DFT results

When the Zr3Ir2PdAl3 (10-10) surface in P-62m (film thickness 12.3 Å) is calculated with DFT (PBEsol), the surface energy per unit area is 2.3 J m-2.

When the Mg5LaY2 (100) surface in I4/mmm (film thickness 10.6 Å) is calculated with HISS (remark: doubtful: it includes the strain energy of another functional's geometry), the surface energy per unit area is 1.0 J m-2.

We ran PBEsol+SOC on the NpSi (001) surface in Cmcm (film thickness 17.0 Å) (remark: doubtful: it includes the strain energy of another functional's geometry) and found that its surface energy per unit area is 1.8 J m-2.

We ran r2SCAN meta-GGA on the (0001) surface of Ti6Bi2N in P-3m1 (19.2 Å film) and found that its surface energy per unit area is 1.5 J m-2.